DFT results

Within r²SCAN, Ba6Pd5O15 (space group C2) is found to have a formation energy of -1.80 eV per atom.

Sc2Se (space group P-3m1) was studied in r²SCAN, where its formation energy equals -1.16 eV per atom.

Sr3UO2(TeO3)4 (space group C2/c) was studied in r²SCAN, where its formation energy equals -2.22 eV per atom.

Al2B12H12 (space group Fm-3) was studied in r²SCAN, where its formation energy equals -0.08 eV per atom.